Calculated properties

Compound & Space group & System & Functional & Remark & Association energy for C(O)⁶⁺ + S(O)²⁺ → (C(O)–S(O))⁸⁺ (isolated defects minus complex) [eV] \\
\hline
monoclinic HfO₂ & P2₁/c & S-C pair (S(O)–C(O)) & PBE0 & the host may rearrange around C_O–S_O(+8); C_O–S_O(+8) may not be converged; the host may rearrange around C_O(+6); C_O(+6) may not be converged; a level of C_O–S_O may be missing & -1.05 \\